Calculated properties

Within DFT-HSE06, a Lu atom occupying an Y lattice site (next to 3 P and 3 Te) in Y8P3Te4Se (space group R-3m, No. 166) (1-in-16 replacement) is found to have a density of states within about 0.4 eV of the Fermi level of 0.308 states/eV per atom. A neutral Fe-on-Ni antisite in FePtNi2 (space group I4/mmm, No. 139) (32-atom supercell, elemental reference states) was studied in DFT-HSE06 (remark: doubtful: it includes the strain energy of another functional's geometry), where its formation energy equals -0.1 eV. Within DFT-HSE06, an O atom occupying a N lattice site in Hf2InN (space group R-3m, No. 166) (1-in-7 replacement) is found to have a density of states within about 0.4 eV of the Fermi level of 0.316 states/eV per atom. Within vdW-DF-cx, Ti substituting for Sr in SrWO4 (space group C2/c) (1 in 4) is found to have a net spin moment of the cell of 2 μB and a largest spin moment on one atom of 1.198 μB.